The (100) surface of Fe5O8 (C2/m) (ending in Fe over 2 O) was studied in DFT-r2SCAN, where its mean in-plane tensile surface stress equals -1.8 N/m.

Within DFT-r2SCAN, the (10-1) surface of Ge2TeS (P21/m) (ending in Te over Ge) is found to have a mean in-plane tensile surface stress of 0.3 N/m.

The (10-11) surface of YZrAs2 (R-3m) (ending in half a plane of Y over As) was studied in DFT-r2SCAN, where its mean in-plane tensile surface stress equals 0.6 N/m.

a Cu₂MgGeSe₄(001) slab (I-42m, No. 121) (terminated by half a plane of Cu, with 2 Se beneath) was studied in DFT-r2SCAN, where its mean in-plane tensile surface stress equals 0.1 N/m.